First-principles data

neutral Ni atom interacting with a neutral Ru atom in vacuum, lowest potential curve found, separated-atom asymptote set to zero
functional: scalar-relativistic MP2
remark: not checked against measurements
pair interaction energy at an interatomic distance of 0.7 Å: 550.6 eV
pair interaction energy at an interatomic distance of 1.1 Å: 64.77 eV